Simulation summary

optPBE-vdW gives Al3InMg2O8 [Cm] (remark: doubtful) a hole effective mass mh* harmonically averaged over directions of 1.921 m_e.
DFT-PBEsol predicts that Al2GeSe [I-42d] ((001) biaxial strain, ε∥ = +3%, ε⊥ = 0) (remark: doubtful) has an average electronic part of the relative permittivity of 11.49 and a static refractive index n(0) averaged over directions of 3.390.
r²SCAN+D3(BJ) predicts that Xe [P63/mmc] (at 3 GPa) has a volume of 44.1 Å3/atom.
hybrid DFT (HSE06) predicts that Al2As2In4NSb3 [Pm] has a volume of 26.9 Å3/atom.
DFT-PBEsol predicts that AsTeY2 [R-3m] has a bulk modulus of 74 GPa.
DFT-PBEsol gives GaGeNaO4 [I-4] a ΔHf of -1.85 eV atom⁻¹.
rigid-ion Morse (force field) predicts that Ba4O8SnZr [Cmmm] has a θD from the mean sound velocity of 369.7 K.
M06-SX gives ilmenite-type LiNbO3 (under biaxial strain of -2% in the (11-20) plane) a calculated direct gap Eg,dir of 6.127 eV. In the lab, unstrained LiNbO3 (R3c) shows a smallest direct gap of 4.0 eV (single crystal, 298 K, direct transition).
CHGNet 0.3.0 (machine-learned potential) gives monoclinic wolframite NbO4Sc (under biaxial strain of +2% in the (001) plane) a volume of 12.3 Å3/atom.
hybrid DFT (HSE06) gives ScAgAl [P-6m2] a mean density of states in a window of roughly ±0.2 eV centred on EF of 0.576 states/eV per atom, an average band velocity magnitude at EF of 5.107 10⁵ m/s, a G_Hill of 53.64 GPa, a Young's modulus (Voigt–Reuss–Hill average) of 133.6 GPa, an elastic tensor component C11 of 183.2 GPa and an elastic tensor component C12 of 57.91 GPa.
DFT-PBEsol gives CdK2Se4Si [I-42m] a hole effective mass mh* harmonically averaged over directions of 1.216 m_e.
hybrid DFT (HSE06) gives CuAg [P6/mmm] a ΔHf of 0.23 eV atom⁻¹.